Calculated properties

crystal; space group; case; functional; result
C9H8BrNO2; P-1; under an applied pressure of 2 GPa; HSE06+D3; "distance from hydrogen to the furthest atom in its first coordination sphere 1.089 Å; ΔV/V -11.81 %"
CH8N4O4S; P-1; under an applied pressure of 1.5 GPa; r2SCAN+D3(BJ); "distance from hydrogen to the furthest atom in its first coordination sphere 1.049 Å; ΔV/V -7.263 %"
C12H10CuN12; P-1; -; r2SCAN+D3(BJ); distance from hydrogen to the furthest atom in its first coordination sphere 1.083 Å
C7H5Br2NO2; P-1; -; r2SCAN+D3(BJ); distance from hydrogen to the furthest atom in its first coordination sphere 1.088 Å
C3H5N9; P-1; at 1.5 GPa; r2SCAN+D3(BJ); "distance from hydrogen to the furthest atom in its first coordination sphere 1.091 Å; ΔV/V -7.795 %"
LiH4PCO3; P21/c; under uniaxial strain of +2.4% in the [010] direction; r2SCAN+D3(BJ); "distance from hydrogen to the furthest atom in its first coordination sphere 1.090 Å; average Poisson strain -0.894 %"
C12H12S4; P21/c; under an applied pressure of 6 GPa; r2SCAN+D3(BJ); "distance from hydrogen to the furthest atom in its first coordination sphere 1.092 Å; ΔV/V -18.28 %"
C10H10O4S2; P-1; under an applied pressure of 8 GPa; HSE06+D3; "distance from hydrogen to the furthest atom in its first coordination sphere 1.089 Å; ΔV/V -22.30 %"